{"formula": "vacancy-ordered double perovskite Rb2SnCl6", "sg": "Fm-3m", "xc": "PBE+D3(BJ)", "mean electron effective mass [m_e]": 0.50}
{"formula": "PtPdS4", "case": "2D sheet, -3% in-plane biaxial strain", "xc": "DFT-PBE", "remark": "doubtful", "mean electron effective mass [m_e]": 0.50}
{"formula": "orthorhombic MgSiN2", "sg": "Pna21", "case": "-3% biaxial strain in the (100) plane, other dimensions held", "xc": "DFT-PBEsol", "mean electron effective mass [m_e]": 0.38}
{"formula": "high quartz (silicon dioxide)", "xc": "DFT-PBEsol", "mean electron effective mass [m_e]": 0.53, "measured": "SiO2 (amorphous): electron mass 0.5 m_e (film, tunnelling effective mass, thermally grown thin oxide, Fowler-Nordheim tunnelling)"}
{"formula": "Al3Se2S", "case": "sheet", "xc": "DFT-PBE", "remark": "doubtful", "mean electron effective mass [m_e]": 0.52}
{"formula": "germanium diselenide", "sg": "No. 180", "xc": "DFT-r2SCAN", "mean electron effective mass [m_e]": 0.09}
{"formula": "Sc2Ge2S5", "sg": "No. 164", "xc": "rev-vdW-DF2", "mean electron effective mass [m_e]": 0.37}
{"formula": "MgScS2I", "sg": "No. 119", "xc": "DFT-PBEsol", "mean electron effective mass [m_e]": 0.96}
{"formula": "21R-silicon carbide", "case": "(0001) in-plane biaxial strain of +2%, no out-of-plane cell relaxation", "xc": "DFT-PBEsol", "mean electron effective mass [m_e]": 0.42, "measured": "unstrained SiC (α, P63mc): electron mass 0.6 m_e (averaged effective mass)"}
{"formula": "Y2Al5BN8", "sg": "P3m1", "case": "at 3 GPa", "xc": "vdW-DF-C09", "mean electron effective mass [m_e]": 0.36}
{"formula": "CdZn2Te3", "sg": "P3m1", "case": "+1% uniaxial strain along [1-100]", "xc": "DFT (LDA)", "mean electron effective mass [m_e]": 0.07}
{"formula": "zinc-blende CdS", "sg": "F-43m", "case": "-1.5% biaxial strain in the (111) plane", "xc": "RPBE+D3", "mean electron effective mass [m_e]": 0.14, "measured": "unstrained CdS (hexagonal, P63mc): electron mass 0.21 m_e"}